DFT results

formula & symmetry & theory & total (electronic + ionic) dielectric constant & lab value \\
\hline
AlNaS$_2$ & I4/mcm & r²SCAN+rVV10 & 10 & - \\
Al$_{2}$AsSe$_{6}$Tl & P1, #1 & r²SCAN+rVV10 & 16 & - \\
YSBr & Pnma & DFT (r2SCAN) & 11 & - \\
MgNaBO$_3$ & C2/m & DFT (r2SCAN) & 8 & - \\
magnesium orthotitanate & R3m & DFT (r2SCAN) & 12 & Mg2TiO4 (phase not stated): static permittivity = 14 (ceramic, at 1 MHz) \\
zircon-type scandium arsenate & - & DFT (r2SCAN) & 13 & - \\
Bi$_2$YO$_3$Cl$_3$ & C2/m & r²SCAN+D4 & 24 & - \\
AcTaO4 & Cmc21 & DFT (r2SCAN) & 67 & - \\
WO$_7$Se$_2$ & P1 & r²SCAN+rVV10 & 27 & - \\
ordered ZnTe$_{0.5}$S$_{0.5}$ & I-42d & DFT (r2SCAN) & 10 & - \\
B2O3 & I-43d & DFT (r2SCAN) & 7 & B2O3 (amorphous): static permittivity = 3.2 (trace sodium oxide impurity) \\
SrF2 & Pnma & hybrid DFT (HSE06) & 11 & SrF2 (Fm-3m): static permittivity = 6.5 (300 K, at 500 Hz-100 GHz) \\
lithium cyanamide & I4/mmm & r²SCAN+D4 & 5 & - \\
TaNaO$_2$ & R3m & DFT (r2SCAN) & 10 & - \\
ordered GaSn$_{0.5}$Si$_{0.5}$S$_3$ & P1 & r²SCAN+rVV10 & 11 & - \\
KPb3SbTe5 & R3m & r²SCAN+rVV10 & 78 & - \\
Be$_2$KF$_5$ & P321 & r²SCAN+rVV10 & 5 & - \\
Ni$_3$Na$_2$S$_4$ & R-3m & DFT (r2SCAN) & 18 & - \\
cesium tellurite & P321 & DFT (r2SCAN) & 8 & - \\
ZrNI & C2/c & r²SCAN+rVV10 & 15 & - \\
β-lithium zirconium chloride & C2/m & r²SCAN+rVV10 & 8 & - \\
Sr$_2$BaSiO$_5$ & I4/mcm & DFT (r2SCAN) & 15 & - \\
cubic sodium antimonide & - & DFT (r2SCAN) & 22 & - \\
Sn$_2$SeI$_2$ & P-3m1 & r²SCAN+rVV10 & 86 & - \\